Calculated properties

Formula	System	Method	Remark	Result
a-Al$_{2}$O$_{3}$ functionalized with OH at 7.2 groups/nm²	C atom (in C2F3O2; bonded to 3 F and C) of reacted CF3COOH (split into C2F3O2 (on Al) and H (on O)), surface coverage 0.90 nm⁻²	r2SCAN ΔSCF on r2SCAN+rVV10 geometries	its lab check passed, but had no case like this; one small patch, and a learned potential made the glass; the surface is metastable, as it has a lower form; other products may be lower	E$_{B}$(C 1s) (adsorbate-free surface E$_{vac}$ = 0, calibrated to one experimental line) 297.75 eV
α-cristobalite SiO2(101) with 4.9 single silanols per nm²	C atom (in C4H13N2Sn; bonded to 3 H and N; one of 4 alike) of the adsorbed product of the step O-Sn(NMe2)3* → O-SnH(NMe2)2* + MeN=CH2 (earlier: Sn(NMe2)4 binds at O-H and loses NMe2 as HNMe2), coverage 0.61 per nm²	PBEsol ΔSCF on r2SCAN+rVV10 geometries	its lab check passed, but had no case like this; the product may have lower forms	E$_{B}$(C 1s) (adsorbate-free surface E$_{vac}$ = 0, calibrated to one experimental line) 291.56 eV
Si(100)-(2×1), with one OH and one H on each dimer, and every OH on the same side of the row	C atom (in C9H24HfN3; bonded to 3 H and N; one of 3 alike) of the adsorbed product of the step O-H* + Hf(NEtMe)4 → O-Hf(NEtMe)3* + HNEtMe, coverage 0.85 per nm²	HSE06 ΔSCF on r2SCAN+rVV10 geometries	its lab check passed, but had no case like this; the product may have lower forms	E$_{B}$(C 1s) (adsorbate-free surface E$_{vac}$ = 0, calibrated to one experimental line) 290.53 eV
hydroxylated m-ZrO$_{2}$($\bar{1}$11) at a bridging OH coverage of 4.5 nm⁻²	C atom (in C3H7Cl2Si; bonded to 2 H and 2 C) of reacted Si(nPr)Cl3 (split into C3H7Cl2Si (on O and Zr) and Cl (on Zr)), surface coverage 0.75 nm⁻²	r2SCAN ΔSCF on r2SCAN+rVV10 geometries	its lab check passed, but had no case like this; other products may be lower	E$_{B}$(C 1s) (adsorbate-free surface E$_{vac}$ = 0, calibrated to one experimental line) 289.14 eV
Mo(110), with half a layer of O in threefold hollows (2×1)	C atom (bonded to O and Ru, and to 3 Mo of the surface) of intact adsorbed tricarbonyl(1,3-cyclohexadiene)ruthenium, coverage 0.89 per nm²	RPBE ΔSCF on r2SCAN+rVV10 geometries	its lab check passed, but had no case like this; at best metastable, as a reacted form is lower	C 1s XPS peak position on a Fermi-referenced binding-energy scale calibrated with one measured line 284.78 eV
Ru(0001), with a quarter layer of O in hcp hollows (2×2)	C atom (bonded to 3 H and Al; one of 2 alike) of intact adsorbed AlMe2(OiPr), coverage 0.99 per nm²	RPBE ΔSCF on r2SCAN+rVV10 geometries	its lab check passed, but had no case like this	C 1s XPS peak position on a Fermi-referenced binding-energy scale calibrated with one measured line 282.85 eV
Rh(111) (clean surface)	C atom (in C2H5Zn; bonded to 2 H, C and Zn) of the adsorbed product of the step ZnEt2 → ZnEt* + Et*, surface coverage 1.01 nm⁻²	RPBE ΔSCF on r2SCAN+rVV10 geometries	its lab check passed, but had no case like this; the product may have lower forms	C 1s XPS peak position on a Fermi-referenced binding-energy scale calibrated with one measured line 283.00 eV
hydroxylated monoclinic HfO$_{2}$ ($\bar{1}$11) facet with 2.3 terminal OH and 2.3 μ-OH groups per nm²	C atom (bonded to 2 H, C and S) of intact adsorbed BuSH, surface coverage 0.76 nm⁻²	HSE06 ΔSCF on r2SCAN+rVV10 geometries	its lab check passed, but had no case like this	E$_{B}$(C 1s) (adsorbate-free surface E$_{vac}$ = 0, calibrated to one experimental line) 290.57 eV